First-principles data

Within rev-vdW-DF2, solid Ta(tBu-amd)2(NtBu)Br (molecular crystal, space group P21/c, 4 formula units per primitive cell, an ordered model of a disordered crystal) is found to have a mean distance between bonded tantalum and bromine atoms of 2.595 angstrom, a mean distance between bonded tantalum and nitrogen atoms of 2.139 angstrom, a shortest intermolecular d(C···H) of 2.75 angstrom, a shortest intermolecular d(Br···H) of 2.84 angstrom and an intermolecular d_min(H···H) of 2.25 angstrom.